First-principles data

Formula & Symmetry & Method & Result \\
\hline
Ti$_{5}$Sb$_{3}$P & P6$_{3}$/mcm & r²SCAN & shear modulus μ 64.7 GPa; E 165 GPa; transverse contraction ratio 0.27; ρ 6.66 g/cm^3; bulk modulus (K) 120 GPa; universal elastic anisotropy index 0.13 \\
La$_{4}$Ni$_{3}$O$_{10}$ & I4/mmm & r2SCAN+U & La 5d projected DOS at the Fermi level (states/eV per La atom) 0.003; La 4f projected DOS at the Fermi level (states/eV per La atom) 0.004; Ni 3d projected DOS at the Fermi level (states/eV per Ni atom) 0.17; O 2p projected DOS at the Fermi level (states/eV per O atom) 0.11 \\
Li$_{2}$NiCoF$_{6}$ & R3 & HSE & maximum absolute site-projected moment within Co spheres 2.64 Bohr magnetons; maximum absolute site-projected moment within Ni spheres 1.75 Bohr magnetons \\
VPt12Zn3 & P4/mmm & r²SCAN & g(E$_{F}$) 0.82 per eV per atom \\